First-principles data

compound & system & theory & remark & reaction energy (final less initial state) [eV] \\
\hline
•Si≡Si3 defect near the HfSiO$_{4}$/Si(001) interface & 0.5 Å into the Si from interface 2, the lower (001) face of Si against HfSiO4, total charge 0, reaction: Si• + H2O → Si-OH + H & LC-ωPBE & one path at one site in one model; the released atom ends up bonded, not free; an end point may not be fully relaxed; the path dips below its start; not checked against measurements & -0.23 \\
O vacancy near the Al$_{2}$O$_{3}$/4H-SiC(0001) interface & 0.5 Å into the amorphous Al2O3 from interface 2, the C face, (000-1), of 4H-SiC against Al2O3, total charge +1, reaction: H in the O vacancy → the vacancy + H on a nearby anion & r2SCAN & one path at one site in one model; the reactants have a lower arrangement; the products have a lower arrangement; not checked against measurements & 1.96 \\
non-defective Si-O bond near the SiO$_{2}$-on-4H-SiC interface (polar faces) & 1.7 Å into the amorphous SiO2 from interface 1, the Si face, (0001), of 4H-SiC against SiO2, total charge 0, reaction: among the atoms of Si-O + HF, a step that breaks F-H and forms Si-F and O-H & RPBE & one path at one site in one model; not checked against measurements & 0.73 \\
ordinary bond between two As atoms in the near-interface region of Al$_{2}$O$_{3}$ on (001)-oriented, As-terminated GaAs & 1.5 Å into the GaAs from interface 2, the lower As-terminated (001) face of GaAs against Al2O3, total charge 0, reaction: As-As + H2O → As-OH + H-As & RPBE & one path at one site in one model; may include a change elsewhere in the stack; not checked against measurements & 1.13 \\